Simulation summary

tetragonal FeRh$_3$Ti$_8$ (P4/mmm) / r²SCAN / formation energy -0.52 eV per atom
KPbCl3 (Pnma) / r²SCAN+rVV10 / formation energy -1.80 eV per atom